First-principles data

1. bare molybdenum(110), reaction MoOF4 → MoOF3* + F* at a full inhibitor layer of bis(dimethylamino)dimethylsilane (bound by SiMe2(NMe2)2 → SiC6H17N2* + ½ H2; 2.0 per nm²), supercell area of 1.54 nm²: r2SCAN+rVV10 (remark: the inhibitors move aside, over an unknown barrier) reacting Mo-F distance at the transition state (shorter of two) 2.08 angstrom, longer forming-or-breaking Mo-F distance at the TS 2.61 angstrom, saddle-point distance d_TS between the reacting Mo atoms 2.80 angstrom